DFT results

When monoclinic CaMgAg2Au3 (C2, no. 5) is calculated with HSE12s, the volume is 20.0 Å³/atom.